bare TiN(100), one impact of a neutral 35 eV Ar atom, incident along the normal, on a line that passes 1.08 Å from N at the top and 1.12 Å from Ti 0.2 Å below the top, slab at 0 K by r²SCAN molecular dynamics (remark: not checked against measurements; one trajectory, not a mean) => residual broken-bond count in the slab 0.00
bare W(100), one impact of a neutral 8 eV He atom, incident along the normal, on a line that passes 1.29 Å from W at the top and 1.64 Å from W at the top, slab at 0 K by PBEsol molecular dynamics (remark: not checked against measurements; the slab relaxed to another structure in this functional; one trajectory, not a mean) => residual broken-bond count in the slab 0.00
uncovered ($\bar{1}$11) face of ZrO$_2$ in the monoclinic phase, one impact of a neutral 25 eV Ar atom, impacting along the normal, with in-plane distances of 0.79 Å from O (1.2 Å below the surface top) and 1.61 Å from Zr (1.2 Å below the surface top), at 0 K by r²SCAN molecular dynamics (remark: not checked against measurements; one trajectory, not a mean) => residual broken-bond count in the slab 0.00
partially Cl-substituted H–Si(111), one H per top Si atom before 5.2 H→Cl exchanges per nm², one impact of a neutral 25 eV Ar atom, normal incidence, impact parameter 1.16 Å to Cl (2.0 Å above the top) and 1.16 Å to Si (0.1 Å below the top), slab at 0 K by PBEsol molecular dynamics (remark: not checked against measurements; one trajectory, not a mean) => broken-bond count in the slab among the atoms that remain, after relaxation 2, number of bonds newly made in the slab between the atoms left, after relaxation 2
clean (100) surface of MgO, one impact of a neutral 25 eV Ar atom, incident along the normal, on a line that passes 1.09 Å from O at the top and 1.11 Å from Mg at the top, slab at 0 K by r²SCAN molecular dynamics (remark: not checked against measurements; one trajectory, not a mean) => residual broken-bond count in the slab 0.00
clean amorphous Al$_2$O$_3$ surface, one impact of a neutral 35 eV Ar atom, normal incidence, aimed at a point 0.1 Å from the middle of the widest gap between the top atoms, trajectory passing 0.60 Å from O 1.6 Å below the top and 1.78 Å from Al 1.7 Å below the top, slab at 0 K by r²SCAN molecular dynamics (remark: not checked against measurements; one trajectory, not a mean; a learned potential made the glass) => broken-bond count in the slab among the atoms that remain, after relaxation 6, number of bonds newly made in the slab between the atoms left, after relaxation 12
(100)-oriented Si$_{0.5}$Ge$_{0.5}$ (2×1 surface reconstruction, termination of 1 Cl/dimer atom), one impact of a neutral 25 eV Kr atom, normal incidence, impact parameter 0.53 Å to Cl (2.0 Å above the top) and 1.22 Å to Ge (at the top), slab at 0 K by RPBE molecular dynamics (remark: not checked against measurements; one trajectory, not a mean) => broken-bond count in the slab among the atoms that remain, after relaxation 6, number of bonds newly made in the slab between the atoms left, after relaxation 11
NH$_2$/NH-terminated amorphous Si$_3$N$_4$ after structural rearrangement, one impact of a neutral 25 eV Ne atom, incident along the normal, aimed at a point 0.1 Å from the highest Si atom, on a line that passes 0.60 Å from H 0.7 Å above the top and 0.66 Å from N at the top, slab at 0 K by r²SCAN molecular dynamics (remark: not checked against measurements; a longer run might end differently; one trajectory, not a mean; a learned potential made the glass) => broken-bond count in the slab among the atoms that remain, after relaxation 2, number of bonds newly made in the slab between the atoms left, after relaxation 2